Computed values

| crystal | system | method | remark | result |
|---|---|---|---|---|
| Σ3 (22-1)/(001)[1-10] asymmetric tilt GB in B1-ZrN | - | RPBE | not checked against measurements; a lower structure may exist; the cut leaves faces that lie above the crystal's plain ones | work of separation (W_sep) 2.28 J/m^2 |
| the (21-31) twin boundary in WC-type MoP | - | RPBE | not checked against measurements | work of separation (W_sep) 2.60 J/m^2 |
| Σ9 (111)/(-1-15)[1-10] asymmetric tilt grain boundary in rock-salt MgO | - | HSE06 | not checked against measurements | work of separation (W_sep) 1.61 J/m^2 |
| Σ3 (55-1)/(117)[1-10] asymmetric tilt grain boundary in CsCl-type NiAl | - | RPBE | not checked against measurements; a lower structure may exist | work of separation (W_sep) 2.99 J/m^2 |
| Σ31 (7-32)[11-2] symmetric tilt grain boundary in CsCl-type RuAl | - | r2SCAN | not checked against measurements | work of separation (W_sep) 3.67 J/m^2 |
| Cu (fcc) Σ=5 symmetric tilt GB, GB plane (310), rotation axis [001] | - | RPBE | not checked against measurements | work of separation (W_sep) 1.96 J/m^2 |
| the (213) twin boundary in C11b MoSi2 | - | r2SCAN | not checked against measurements | work of separation (W_sep) 3.96 J/m^2 |
| the Σ15 (5-12)[11-2] symmetric tilt grain boundary in fluorite CoSi2 | - | RPBE | not checked against measurements; may include another fault beside the boundary; a lower structure may exist | work of separation (W_sep) 2.23 J/m^2 |
| symmetric [1-100] tilt GB on the (22-49) plane in hcp Ru | - | r2SCAN | not checked against measurements | work of separation (W_sep) 4.74 J/m^2 |
| Σ37 (750)[001] symmetric tilt grain boundary in bcc Ta | - | r2SCAN | not checked against measurements | work of separation (W_sep) 4.21 J/m^2 |
| fcc Ir(111) junction with an C areal density of 6.9 × 10¹⁸ m⁻² between the two Ir leads | stacking from bottom to top, close-packed rows parallel, leads aligned | PBEsol | the same calculation in r2SCAN missed its lab check; an idealized interface | work of separation along the weakest cleavage plane 3.88 J/m^2 |
| Σ3 (11-1)/(-1-15)[1-10] asymmetric tilt grain boundary in fcc Rh | - | RPBE | not checked against measurements | work of separation (W_sep) 2.90 J/m^2 |
| the Σ19 (116)[1-10] symmetric tilt grain boundary in diamond-cubic Si | - | HSE06 | not checked against measurements; a lower structure may exist; may depend on the cell's size | work of separation (W_sep) 2.25 J/m^2 |
| (111) twinning interface in monoclinic HfO2 | - | r2SCAN | not checked against measurements | work of separation (W_sep) 1.89 J/m^2 |
| interface between two L1_2-Al3Sc(111) slabs with 8.1 interfacial F atoms per nm² | bottom-up stacking order, aligned close-packed rows, the two electrodes twinned with respect to each other | PBEsol | the same calculation in r2SCAN missed its lab check; an idealized interface; a lower structure may exist | work of separation along the weakest cleavage plane 1.34 J/m^2 |
| Σ3 (112)[1-10] symmetric tilt grain boundary in diamond-cubic Ge | - | r2SCAN | not checked against measurements | work of separation (W_sep) 2.02 J/m^2 |
| the Σ53 (6-41)[11-2] symmetric tilt grain boundary in bcc W | - | RPBE | not checked against measurements | work of separation (W_sep) 4.24 J/m^2 |
| Σ9 (110) twist grain boundary in bcc Nb | - | r2SCAN | not checked against measurements; the cut leaves faces that lie above the crystal's plain ones | work of separation (W_sep) 4.26 J/m^2 |
| the bcc Mo(110) / 3.6 C atoms per nm² / bcc Mo(110) junction | listed from the bottom up, close-packed rows parallel | RPBE | the same calculation in r2SCAN missed its lab check; an idealized interface | work of separation along the weakest cleavage plane 4.72 J/m^2 |
| fluorite NiSi2(111)/NiSi2(111) interface (Si termination on both sides) with 8 × 10¹⁴ F atoms/cm² | bottom-up stacking order, aligned close-packed rows, the two electrodes twinned with respect to each other | RPBE | the same calculation in r2SCAN missed its lab check; an idealized interface; a small or negative work is unsure; a lower structure may exist | work of separation along the weakest cleavage plane 0.03 J/m^2 |
| (11-27)-twin boundary in WC-prototype TaN | - | RPBE | not checked against measurements | work of separation (W_sep) 3.29 J/m^2 |
| Σ59(553)[1-10] symmetric tilt GB in fcc Ag | - | RPBE | not checked against measurements | work of separation (W_sep) 0.86 J/m^2 |
| [1-10](332) symmetrical tilt boundary in β-tin | - | PBEsol | not checked against measurements | work of separation (W_sep) 1.01 J/m^2 |
| Σ15 (5-12)[11-2] symmetric tilt grain boundary in fcc Au | - | PBEsol | not checked against measurements | work of separation (W_sep) 1.93 J/m^2 |